First-principles data

- low-density a-InGaZnO4 model with ρ = 4.75 g·cm⁻³, Ga atom (bonded to 4 O; 3.91 Å from the defect) at an O vacancy holding one H (charge +1; as H on metal; the missing O was bonded to 3 In; nearest metals In at 2.2 Å, In at 2.2 Å, In at 3.0 Å, Zn at 3.2 Å and In at 3.7 Å): HSE06 on r²SCAN geometries (remark: such values missed their lab check; a learned potential made the glass) C_Q(⁷¹Ga) 19.7 MHz
- amorphous InGaZnO_x (In/Ga/Zn molar ratio 1/1/2), Ga atom (bonded to 4 O; 2.52 Å from the defect) at interstitial H (charge +1; as a hydroxyl; nearest metals Zn at 2.3 Å, Zn at 2.5 Å, Ga at 2.5 Å, In at 2.9 Å and Ga at 3.0 Å): r2SCAN (remark: such values missed their lab check; a learned potential made the glass) C_Q(⁷¹Ga) -18.4 MHz, EFG tensor asymmetry 0.87
- amorphous In-Ga-Zn oxide (In:Ga:Zn = 2:1:1), Ga atom (bonded to 4 O; 2.24 Å from the defect) at an O vacancy holding one H (charge +1; as H on metal; the missing O was bonded to 1 In, 1 Ga and 2 Zn; nearest metals In at 1.9 Å, Zn at 2.0 Å, Zn at 2.1 Å, Ga at 2.2 Å and Ga at 3.6 Å): HSE06 on r²SCAN geometries (remark: such values missed their lab check; a learned potential made the glass) C_Q(⁷¹Ga) -15.3 MHz
- amorphous InGaZnO_x (In/Ga/Zn molar ratio 1/4/1), Ga atom (bonded to 4 O; 3.53 Å from the defect) at an O vacancy holding one H (charge -1; as H on metal; the missing O was bonded to 3 Ga; nearest metals Ga at 1.8 Å, Ga at 2.2 Å, Ga at 2.4 Å, Ga at 2.8 Å and Zn at 3.2 Å): r2SCAN (remark: such values missed their lab check; a learned potential made the glass; it may ionize in a larger cell; metals trap two of the electrons, and in HSE06 such forms are almost never as stable as charge +1) C_Q(⁷¹Ga) 20.6 MHz, EFG tensor asymmetry 0.70
- amorphous ternary oxide containing indium and gallium in a mole ratio of 1 to 5, Ga atom (bonded to 5 O; 3.91 Å from the defect) at interstitial H (charge -1; as a hydroxyl; nearest metals Ga at 2.4 Å, Ga at 2.4 Å, In at 2.5 Å, In at 2.6 Å and Ga at 3.0 Å): r2SCAN (remark: such values missed their lab check; a learned potential made the glass; metals trap two of the electrons, and in HSE06 such forms are almost never as stable as charge +1) C_Q(⁷¹Ga) 6.8 MHz, EFG tensor asymmetry 0.72
- amorphous ternary oxide containing gallium and zinc in a mole ratio of 5 to 1, Ga atom (neighbours O at 1.76, 1.84 and 1.86 Å; H at 1.62 Å; nearest metal Ga at 2.95 Å; 1.62 Å from the defect) at an O vacancy holding one H (charge +1; as H on metal; the missing O was bonded to 3 Ga; nearest metals Ga at 1.7 Å, Ga at 1.8 Å, Ga at 2.2 Å, Ga at 3.5 Å and Ga at 3.5 Å): r2SCAN (remark: such values missed their lab check; a learned potential made the glass) C_Q(⁷¹Ga) -25.9 MHz, EFG tensor asymmetry 0.39
- amorphous In-Ga-Zn oxide (In:Ga:Zn = 1:3:2), Ga atom (bonded to 4 O; 3.64 Å from the defect) at interstitial H (charge +1; as a hydroxyl; nearest metals Ga at 2.5 Å, Zn at 2.6 Å, Zn at 2.6 Å, Zn at 2.7 Å and Zn at 2.7 Å): HSE06 on r²SCAN geometries (remark: such values missed their lab check; a learned potential made the glass) C_Q(⁷¹Ga) 12.7 MHz
- amorphous ternary oxide containing indium and gallium in a mole ratio of 1 to 1, Ga atom (bonded to 5 O at 1.84 to 2.10 Å), no defects, quench #2: r2SCAN (remark: such values missed their lab check; a learned potential made the glass; the sign means little, as η is near 1) C_Q(⁷¹Ga) -15.9 MHz, EFG tensor asymmetry 0.95
- amorphous ternary oxide containing gallium and zinc in a mole ratio of 2 to 1, Ga atom (bonded to 5 O at 1.87 to 2.02 Å), no defects, quench #2: r2SCAN (remark: such values missed their lab check; a learned potential made the glass) C_Q(⁷¹Ga) -10.0 MHz, EFG tensor asymmetry 0.62
- Ga2O3 in the amorphous phase, Ga atom (bonded to 4 O; 3.65 Å from the defect) at an O vacancy holding two H (charge 0; as two H on metals; the missing O was bonded to 4 Ga; nearest metals Ga at 1.8 Å, Ga at 2.1 Å, Ga at 2.2 Å, Ga at 2.3 Å and Ga at 3.2 Å): r2SCAN (remark: such values missed their lab check; a learned potential made the glass) C_Q(⁷¹Ga) -18.8 MHz, EFG tensor asymmetry 0.65
- amorphous ternary oxide containing gallium and zinc in a mole ratio of 1 to 1, Ga atom (bonded to 4 O; 3.19 Å from the defect) at an O vacancy holding one H (charge +1; as H on metal; the missing O was bonded to 2 Ga and 2 Zn; nearest metals Zn at 1.6 Å, Zn at 1.9 Å, Ga at 3.1 Å, Zn at 3.1 Å and Ga at 3.2 Å): HSE06 on r²SCAN geometries (remark: such values missed their lab check; a learned potential made the glass; includes a lasting rearrangement of the glass) C_Q(⁷¹Ga) 21.3 MHz
- amorphous InGaZnO_x (In/Ga/Zn molar ratio 1/3/6), Ga atom (bonded to 4 O at 1.81 to 1.92 Å) (the higher in coupling of 2 such), no defects, quench #4: HSE06 on r²SCAN geometries (remark: such values missed their lab check; a learned potential made the glass; the sign means little, as η is near 1) C_Q(⁷¹Ga) 19.6 MHz
- amorphous InGaZnO_x (In/Ga/Zn molar ratio 3/1/1), Ga atom (bonded to 4 O; 3.17 Å from the defect) at an O vacancy holding one H (charge +1; as H on metal; the missing O was bonded to 3 In; nearest metals In at 2.1 Å, In at 2.1 Å, In at 2.1 Å, Ga at 3.5 Å and In at 3.8 Å): LAK on r²SCAN geometries (remark: such values missed their lab check; a learned potential made the glass) C_Q(⁷¹Ga) -18.5 MHz
- amorphous InGaZnO_x (In/Ga/Zn molar ratio 2/2/1), Ga atom (bonded to 4 O at 1.81 to 1.86 Å), no defects, quench #1: r2SCAN (remark: such values missed their lab check; a learned potential made the glass; the sign means little, as η is near 1) C_Q(⁷¹Ga) 18.2 MHz, EFG tensor asymmetry 0.98
- amorphous ternary oxide containing indium and gallium in a mole ratio of 3 to 1, Ga atom (bonded to 5 O; 3.66 Å from the defect) at an O vacancy (charge +2; the missing O was bonded to 3 In; nearest metals In at 2.3 Å, In at 2.4 Å, In at 2.5 Å, In at 2.8 Å and Ga at 3.7 Å): r2SCAN (remark: such values missed their lab check; a learned potential made the glass) C_Q(⁷¹Ga) 21.7 MHz, EFG tensor asymmetry 0.44
- amorphous In-Ga-Zn oxide (In:Ga:Zn = 1:1:4), Ga atom (bonded to 4 O; 3.22 Å from the defect) at an O vacancy (charge +2; the missing O was bonded to 2 Ga and 1 Zn; nearest metals Zn at 2.6 Å, Ga at 3.0 Å, Zn at 3.1 Å, Ga at 3.1 Å and In at 3.1 Å): HSE06 on r²SCAN geometries (remark: such values missed their lab check; a learned potential made the glass; includes a lasting rearrangement of the glass; the sign means little, as η is near 1) C_Q(⁷¹Ga) -10.8 MHz
- amorphous InGaZnO_x (In/Ga/Zn molar ratio 2/1/2), Ga atom (bonded to 4 O at 1.81 to 1.88 Å), no defects, quench #2: HSE06 on r²SCAN geometries (remark: such values missed their lab check; a learned potential made the glass) C_Q(⁷¹Ga) -12.1 MHz
- amorphous ternary oxide containing indium and gallium in a mole ratio of 2 to 1, Ga atom (bonded to 4 O; 3.51 Å from the defect) at an O vacancy (charge +2; the missing O was bonded to 3 In and 1 Ga; nearest metals In at 2.1 Å, Ga at 2.1 Å, In at 2.4 Å, In at 2.7 Å and Ga at 3.1 Å): HSE06 on r²SCAN geometries (remark: such values missed their lab check; a learned potential made the glass) C_Q(⁷¹Ga) 24.5 MHz
- amorphous InGaZnO_x (In/Ga/Zn molar ratio 3/1/2), Ga atom (bonded to 5 O; to 4 O without the defect; 3.25 Å from the defect) at an O vacancy holding one H (charge -1; as H on metal; the missing O was bonded to 2 In and 2 Zn; nearest metals In at 1.3 Å, In at 1.7 Å, In at 2.8 Å, Zn at 3.8 Å and Ga at 3.8 Å): HSE06 on r²SCAN geometries (remark: such values missed their lab check; a learned potential made the glass; metals trap two of the electrons, and in HSE06 such forms are almost never as stable as charge +1) C_Q(⁷¹Ga) -16.2 MHz
- amorphous InGaZnO_x (In/Ga/Zn molar ratio 1/2/1), Ga atom (with a share of the trapped electrons; neighbours O at 1.84, 1.84 and 1.89 Å; nearest metal In at 2.59 Å; 1.61 Å from the defect) at an O vacancy (charge 0; the missing O was bonded to 1 In, 1 Ga and 1 Zn; nearest metals Ga at 1.6 Å, Zn at 1.8 Å, In at 2.0 Å, Zn at 3.4 Å and Ga at 3.5 Å): HSE06 on r²SCAN geometries (remark: such values missed their lab check; a learned potential made the glass) C_Q(⁷¹Ga) 12.1 MHz, EFG tensor asymmetry 0.56
- amorphous InGaZnO_x (In/Ga/Zn molar ratio 5/1/6), Ga atom (bonded to 4 O; 2.54 Å from the defect) at an O vacancy (charge +2; the missing O was bonded to 2 In and 1 Ga; nearest metals In at 2.2 Å, Ga at 2.5 Å, Zn at 3.2 Å, Zn at 3.3 Å and In at 3.3 Å): HSE06 on r²SCAN geometries (remark: such values missed their lab check; a learned potential made the glass; includes a lasting rearrangement of the glass) C_Q(⁷¹Ga) 26.3 MHz
- amorphous InGaZnO_x (In/Ga/Zn molar ratio 4/2/3), Ga atom (with a share of the trapped electrons; neighbours O at 1.86, 1.89 and 1.90 Å; nearest metal In at 2.69 Å; 1.5 Å from the defect) at an O vacancy (charge 0; the missing O was bonded to 1 In, 1 Ga and 1 Zn; nearest metals Ga at 1.5 Å, In at 1.7 Å, Zn at 2.3 Å, In at 3.2 Å and Zn at 3.4 Å): r2SCAN (remark: such values missed their lab check; a learned potential made the glass; the sign means little, as η is near 1) C_Q(⁷¹Ga) 12.3 MHz, EFG tensor asymmetry 0.98